Simulation summary

According to DFT (PBEsol), Hf4N3 (#160) has a crystallographic density Dx of 13.80 g/cc, an E_hull (compound itself excluded from the hull) of 43 meV per atom and a total density of states (TDOS) at EF of 0.57 per eV per atom.
At the rev-vdW-DF2 level, MgHfN2 (I41/amd) shows a crystallographic density Dx of 8.56 g/cc and an E_hull (compound itself excluded from the hull) of -124 meV per atom.
According to hybrid DFT (HSE06), Cs3ErTe3 (C2/m) has a crystallographic density Dx of 4.17 g/cc and an E_hull (compound itself excluded from the hull) of 17 meV per atom.
At the DFT (r2SCAN) level, Ca2NiSi (P-3m1) (no spin) shows a crystallographic density Dx of 2.96 g/cc, a cohesive energy Ec of 3.82 eV per atom and a total density of states (TDOS) at EF of 0.423 per eV per atom.
At the DFT (r2SCAN) level, Zn2BaSi2O7 (#63) shows a crystallographic density Dx of 4.31 g/cc, an E_hull (compound itself excluded from the hull) of -3 meV per atom and a cohesive energy Ec of 5.53 eV per atom.
At the DFT (r2SCAN) level, RaSr2O3 (P-3m1) shows a crystallographic density Dx of 6.50 g/cc, an E_hull (compound itself excluded from the hull) of 43 meV per atom and a cohesive energy Ec of 5.05 eV per atom.
At the r2SCAN+rVV10 level, AgC2O2 (#14) shows a crystallographic density Dx of 4.61 g/cc, an E_hull (compound itself excluded from the hull) of 432 meV per atom and a cohesive energy Ec of 5.26 eV per atom.
According to r2SCAN+D4, Cd3(TeO3)2Cl2 (C2/m) has a crystallographic density Dx of 5.22 g/cc and an E_hull (compound itself excluded from the hull) of 47 meV per atom.
In experiments on Nb2O5 (phase not stated), the density is 4.47 g/cm³ (theoretical (fully dense)) and the cohesive energy is 6.85 eV per atom (atomization enthalpy at 298 K, from measured heats, thermochemical cycle). At the DFT (r2SCAN) level, N-diniobium pentoxide shows a crystallographic density Dx of 4.46 g/cc, an E_hull (compound itself excluded from the hull) of -71 meV per atom and a cohesive energy Ec of 6.75 eV per atom.
At the r2SCAN+rVV10 level, MoTeSe (#8) shows a crystallographic density Dx of 7.19 g/cc, an E_hull (compound itself excluded from the hull) of 12 meV per atom and a cohesive energy Ec of 4.25 eV per atom.
According to DFT (PBEsol), BiGa4Sb3 (#215) has a crystallographic density Dx of 6.05 g/cc, an E_hull (compound itself excluded from the hull) of 18 meV per atom and a total density of states (TDOS) at EF of 0.01 per eV per atom.
According to r2SCAN+rVV10, chalcopyrite ZnSiSb2 has a crystallographic density Dx of 5.16 g/cc, an E_hull (compound itself excluded from the hull) of 40 meV per atom and a cohesive energy Ec of 3.02 eV per atom.
At the r2SCAN+rVV10 level, ZnMgTeSe (#160) shows a crystallographic density Dx of 4.51 g/cc, an E_hull (compound itself excluded from the hull) of 38 meV per atom and a cohesive energy Ec of 3.14 eV per atom.
At the r2SCAN+rVV10 level, CsSbO3 (R-3) shows a crystallographic density Dx of 5.43 g/cc, an E_hull (compound itself excluded from the hull) of -1 meV per atom and a cohesive energy Ec of 4.19 eV per atom.
At the DFT (r2SCAN) level, Cd2AgBS4 (#31) shows a crystallographic density Dx of 4.75 g/cc, an E_hull (compound itself excluded from the hull) of 22 meV per atom and a cohesive energy Ec of 3.45 eV per atom.
According to DFT (r2SCAN), NaGd2Te3 (C2/m) has a crystallographic density Dx of 6.42 g/cc, an E_hull (compound itself excluded from the hull) of 13 meV per atom, a cohesive energy Ec of 4.22 eV per atom and a total density of states (TDOS) at EF of 0.37 per eV per atom.
At the DFT (r2SCAN) level, ZnMn2N (#63) shows a crystallographic density Dx of 6.67 g/cc, an E_hull (compound itself excluded from the hull) of 16 meV per atom, a cohesive energy Ec of 3.57 eV per atom and a total density of states (TDOS) at EF of 0.22 per eV per atom.
Experiment gives InS (Pnnm) a density of 5.18 g/cm³. According to vdW-DF-cx, orthorhombic InS (Pnnm) has a crystallographic density Dx of 5.33 g/cc and an E_hull (compound itself excluded from the hull) of -21 meV per atom.
According to DFT (r2SCAN), Sc2GeTe (#166) has a crystallographic density Dx of 5.15 g/cc, an E_hull (compound itself excluded from the hull) of 20 meV per atom, a cohesive energy Ec of 4.73 eV per atom and a total density of states (TDOS) at EF of 0.13 per eV per atom.
According to r2SCAN+rVV10, chalcopyrite silver aluminum ditelluride has a crystallographic density Dx of 5.35 g/cc, an E_hull (compound itself excluded from the hull) of -35 meV per atom and a cohesive energy Ec of 3.36 eV per atom.
At the r2SCAN+rVV10 level, ordered Sn0.5Si0.5Te (#6) shows a crystallographic density Dx of 5.66 g/cc, an E_hull (compound itself excluded from the hull) of 215 meV per atom and a cohesive energy Ec of 3.30 eV per atom.
According to DFT (PBEsol), Li2PdIn (F-43m) has a crystallographic density Dx of 6.21 g/cc, an E_hull (compound itself excluded from the hull) of -36 meV per atom and a total density of states (TDOS) at EF of 0.37 per eV per atom.
At the DFT (r2SCAN) level, LuPt2Al (P63/mmc) shows a crystallographic density Dx of 13.67 g/cc, a cohesive energy Ec of 6.08 eV per atom and a total density of states (TDOS) at EF of 0.536 per eV per atom.
At the r2SCAN+U level, Mn3Mg8O11 (#166) shows a crystallographic density Dx of 4.14 g/cc and an E_hull (compound itself excluded from the hull) of 14 meV per atom.
According to DFT (r2SCAN), ordered Mg0.25Cd0.75Se (#215) has a crystallographic density Dx of 4.99 g/cc, an E_hull (compound itself excluded from the hull) of 3 meV per atom and a cohesive energy Ec of 2.82 eV per atom.
According to r2SCAN+rVV10, silicon monotelluride (#160) has a crystallographic density Dx of 5.22 g/cc, an E_hull (compound itself excluded from the hull) of 316 meV per atom, a cohesive energy Ec of 3.43 eV per atom and a total density of states (TDOS) at EF of 0.03 per eV per atom.
At the DFT (r2SCAN) level, La2PbSi2 (Cmmm) shows a crystallographic density Dx of 6.85 g/cc, an E_hull (compound itself excluded from the hull) of -18 meV per atom, a cohesive energy Ec of 4.78 eV per atom and a total density of states (TDOS) at EF of 0.49 per eV per atom.
At the vdW-DF-cx level, Bi2Sr2S5 (#164) shows a crystallographic density Dx of 5.31 g/cc and an E_hull (compound itself excluded from the hull) of 51 meV per atom.
According to DFT (r2SCAN), In4Ag2Sc (#123) has a crystallographic density Dx of 7.74 g/cc, an E_hull (compound itself excluded from the hull) of 21 meV per atom, a cohesive energy Ec of 3.00 eV per atom and a total density of states (TDOS) at EF of 0.34 per eV per atom.
At the DFT (r2SCAN) level, NdVO4 (I41/amd) shows a crystallographic density Dx of 4.93 g/cc and an E_hull (compound itself excluded from the hull) of -251 meV per atom.
At the r2SCAN+U level, TiFeBiSrO6 (#146) shows a crystallographic density Dx of 6.65 g/cc and an E_hull (compound itself excluded from the hull) of 21 meV per atom.
At the r2SCAN+rVV10 level, Au2BaGeSe4 (#20) shows a crystallographic density Dx of 7.07 g/cc, an E_hull (compound itself excluded from the hull) of -4 meV per atom and a cohesive energy Ec of 3.88 eV per atom.